gas-phase ligand-exchange reaction SiBr4 + BCl3 → SiBr3Cl + BBrCl2; transition-state theory with Eckart tunneling on ωB97M-V//ωB97X-D3(BJ) (remark: not checked against measurements); log10(k∞/cm³ molecule⁻¹ s⁻¹) at 100 °C -34.7; log10(k∞/cm³ molecule⁻¹ s⁻¹) at 200 °C -30.5; log10(k∞/cm³ molecule⁻¹ s⁻¹) at 300 °C -27.7; log10(k∞/cm³ molecule⁻¹ s⁻¹) at 400 °C -25.7
gas-phase ligand-exchange reaction TaF5 + In(CH3)3 → Ta(CH3)F4 + In(CH3)2F; transition-state theory with Eckart tunneling on ωB97M-V//ωB97X-D3(BJ) (remark: not checked against measurements; in ωB97M-V at 300 °C it's limited by the products' separation, so only an upper bound; overstated, as the saddle lies below the reactants); log10(k∞/cm³ molecule⁻¹ s⁻¹) at 100 °C -15.7; log10(k∞/cm³ molecule⁻¹ s⁻¹) at 200 °C -14.2; log10(k∞/cm³ molecule⁻¹ s⁻¹) at 300 °C -13.3; log10(k∞/cm³ molecule⁻¹ s⁻¹) at 400 °C -12.7
the gas-phase oxidative addition PtCl2(CO)2 + Cl2 → PtCl4(CO)2; transition-state theory with Eckart tunneling on PBE0-D3(BJ)//ωB97X-D3(BJ) (remark: the same calculation in ωB97M-V missed its lab check on rates; spin-contaminated; may be far slower at low pressure); log10(k∞/cm³ molecule⁻¹ s⁻¹) at 100 °C -41.4; log10(k∞/cm³ molecule⁻¹ s⁻¹) at 200 °C -35.5; log10(k∞/cm³ molecule⁻¹ s⁻¹) at 300 °C -31.7; log10(k∞/cm³ molecule⁻¹ s⁻¹) at 400 °C -28.9
vapor-phase conversion of RhCl(PF3)2 and N2O to RhOCl(PF3)2 and N2 via oxygen transfer; transition-state theory with Eckart tunneling on r2SCAN-D4//ωB97X-D3(BJ) (remark: the same calculation in ωB97M-V missed its lab check on rates; spin-contaminated; a lower saddle may exist; needs a change of spin, so may be far slower; a far lower saddle may exist); log10 of the singlet-channel high-pressure limiting rate coefficient in cm³ molecule⁻¹ s⁻¹ at 100 °C -29.9; log10 of the singlet-channel high-pressure limiting rate coefficient in cm³ molecule⁻¹ s⁻¹ at 200 °C -26.3; log10 of the singlet-channel high-pressure limiting rate coefficient in cm³ molecule⁻¹ s⁻¹ at 300 °C -23.8; log10 of the singlet-channel high-pressure limiting rate coefficient in cm³ molecule⁻¹ s⁻¹ at 400 °C -22.1
gas-phase protolysis Mo((CH3)3CN)2Cl2 + CH3OH → Mo((CH3)3CN)2(CH3O)Cl + HCl; transition-state theory with Eckart tunneling on PBE0-D3(BJ)//ωB97X-D3(BJ) (remark: the same calculation in ωB97M-V missed its lab check on rates); log10(k∞/cm³ molecule⁻¹ s⁻¹) at 100 °C -18.8; log10(k∞/cm³ molecule⁻¹ s⁻¹) at 200 °C -17.9; log10(k∞/cm³ molecule⁻¹ s⁻¹) at 300 °C -17.3; log10(k∞/cm³ molecule⁻¹ s⁻¹) at 400 °C -16.9
protonolysis reaction SiH2Cl2(g) + CH3C(O)OH(g) → SiH2ClOC(CH3)(O)(g) + HCl(g); transition-state theory with Eckart tunneling on r2SCAN-D4//ωB97X-D3(BJ) (remark: the same calculation in ωB97M-V missed its lab check on rates); log10(k∞/cm³ molecule⁻¹ s⁻¹) at 100 °C -21.2; log10(k∞/cm³ molecule⁻¹ s⁻¹) at 200 °C -19.9; log10(k∞/cm³ molecule⁻¹ s⁻¹) at 300 °C -19.0; log10(k∞/cm³ molecule⁻¹ s⁻¹) at 400 °C -18.4
protonolysis reaction BCl2OH(g) + H2O(g) → BCl(OH)2(g) + HCl(g); transition-state theory with Eckart tunneling on CCSD(T)//ωB97X-D3(BJ) (remark: the same calculation in ωB97M-V missed its lab check on rates); log10(k∞/cm³ molecule⁻¹ s⁻¹) at 100 °C -21.2; log10(k∞/cm³ molecule⁻¹ s⁻¹) at 200 °C -19.6; log10(k∞/cm³ molecule⁻¹ s⁻¹) at 300 °C -18.5; log10(k∞/cm³ molecule⁻¹ s⁻¹) at 400 °C -17.7
the gas-phase ligand exchange SiF4 + SiCl(CH3)3 → SiClF3 + SiF(CH3)3; transition-state theory with Eckart tunneling on PW6B95-D3(BJ)//ωB97X-D3(BJ) (remark: not checked against measurements); log10(k∞/cm³ molecule⁻¹ s⁻¹) at 100 °C -35.3; log10(k∞/cm³ molecule⁻¹ s⁻¹) at 200 °C -30.9; log10(k∞/cm³ molecule⁻¹ s⁻¹) at 300 °C -28.0; log10(k∞/cm³ molecule⁻¹ s⁻¹) at 400 °C -25.9
the gas-phase ligand exchange AlH(CH3)Cl + SiH4 → AlH2Cl + SiH3CH3; transition-state theory with Eckart tunneling on ωB97M-V//ωB97X-D3(BJ) (remark: not checked against measurements); log10(k∞/cm³ molecule⁻¹ s⁻¹) at 100 °C -28.9; log10(k∞/cm³ molecule⁻¹ s⁻¹) at 200 °C -25.7; log10(k∞/cm³ molecule⁻¹ s⁻¹) at 300 °C -23.6; log10(k∞/cm³ molecule⁻¹ s⁻¹) at 400 °C -22.1
gas-phase reaction CoCp2 + SiCl(OSiH3)3 → CoCpCl + Si(OSiH3)3(cyclo[CHCHCHCHCH]), second reactant: a molecular model of a chloride; surface modeled: silica; transition-state theory with Eckart tunneling on PBE0-D3(BJ)//ωB97X-D3(BJ) (remark: not checked against measurements; needs a change of spin, so may be far slower; another path, which needs no crossing of spins, may set the rate); quartet-channel log₁₀[k_HPL/(cm³ molecule⁻¹ s⁻¹)] at 100 °C -32.9; quartet-channel log₁₀[k_HPL/(cm³ molecule⁻¹ s⁻¹)] at 200 °C -29.3; quartet-channel log₁₀[k_HPL/(cm³ molecule⁻¹ s⁻¹)] at 300 °C -27.0; quartet-channel log₁₀[k_HPL/(cm³ molecule⁻¹ s⁻¹)] at 400 °C -25.3
gas-phase oxidative-addition pathway from Rh(CH2CHCH2)(CO) + HF to RhH(CH2CHCH2)F(CO); transition-state theory with Eckart tunneling on r2SCAN-D4//ωB97X-D3(BJ) (remark: the same calculation in ωB97M-V missed its lab check on rates; may be far slower at low pressure); log10(k∞/cm³ molecule⁻¹ s⁻¹) at 100 °C -14.0; log10(k∞/cm³ molecule⁻¹ s⁻¹) at 200 °C -13.8; log10(k∞/cm³ molecule⁻¹ s⁻¹) at 300 °C -13.6; log10(k∞/cm³ molecule⁻¹ s⁻¹) at 400 °C -13.5
gas-phase protolysis MoCp2Cl2 + HCOOH → Mo(HCOO)CpCl2 + CpH; transition-state theory with Eckart tunneling on PW6B95-D3(BJ)//ωB97X-D3(BJ) (remark: the same calculation in ωB97M-V missed its lab check on rates; needs a change of spin, so may be far slower; another path, which needs no crossing of spins, may set the rate); log₁₀ k∞ at 100 °C (triplet PES, k∞ in cm³ molec⁻¹ s⁻¹) -32.3; log₁₀ k∞ at 200 °C (triplet PES, k∞ in cm³ molec⁻¹ s⁻¹) -28.6; log₁₀ k∞ at 300 °C (triplet PES, k∞ in cm³ molec⁻¹ s⁻¹) -26.2; log₁₀ k∞ at 400 °C (triplet PES, k∞ in cm³ molec⁻¹ s⁻¹) -24.3
gas-phase RuOF4 + HN(CH3)2 ⟶ RuO(N(CH3)2)F3 + HF; transition-state theory with Eckart tunneling on ωB97M-V//ωB97X-D3(BJ) (remark: this method missed its lab check on rates; overstated, as the saddle lies below the reactants); log10(k∞/cm³ molecule⁻¹ s⁻¹) at 100 °C -9.4; log10(k∞/cm³ molecule⁻¹ s⁻¹) at 200 °C -9.5; log10(k∞/cm³ molecule⁻¹ s⁻¹) at 300 °C -9.9; log10(k∞/cm³ molecule⁻¹ s⁻¹) at 400 °C -10.4
protonolysis reaction Mo(CH3O)Cl3(g) + CH3OH(g) → Mo(CH3O)2Cl2(g) + HCl(g); transition-state theory with Eckart tunneling on PBE0-D3(BJ)//ωB97X-D3(BJ) (remark: the same calculation in ωB97M-V missed its lab check on rates; overstated, as the saddle lies below the reactants); log10(k∞/cm³ molecule⁻¹ s⁻¹) at 100 °C -13.4; log10(k∞/cm³ molecule⁻¹ s⁻¹) at 200 °C -13.5; log10(k∞/cm³ molecule⁻¹ s⁻¹) at 300 °C -13.7; log10(k∞/cm³ molecule⁻¹ s⁻¹) at 400 °C -13.8
gas-phase abstraction pathway from Ta(CH3)3Cl2 + CF3 to Ta(CH2)(CH3)2Cl2 + CHF3; transition-state theory with Eckart tunneling on r2SCAN-D4//ωB97X-D3(BJ) (remark: not checked against measurements); log10(k∞/cm³ molecule⁻¹ s⁻¹) at 100 °C -15.4; log10(k∞/cm³ molecule⁻¹ s⁻¹) at 200 °C -15.1; log10(k∞/cm³ molecule⁻¹ s⁻¹) at 300 °C -14.9; log10(k∞/cm³ molecule⁻¹ s⁻¹) at 400 °C -14.7
protonolysis reaction SnH2Cl2(g) + H2(g) → SnH3Cl(g) + HCl(g); transition-state theory with Eckart tunneling on r2SCAN-D4//ωB97X-D3(BJ) (remark: the same calculation in ωB97M-V missed its lab check on rates); log10(k∞/cm³ molecule⁻¹ s⁻¹) at 100 °C -33.8; log10(k∞/cm³ molecule⁻¹ s⁻¹) at 200 °C -29.1; log10(k∞/cm³ molecule⁻¹ s⁻¹) at 300 °C -26.1; log10(k∞/cm³ molecule⁻¹ s⁻¹) at 400 °C -23.9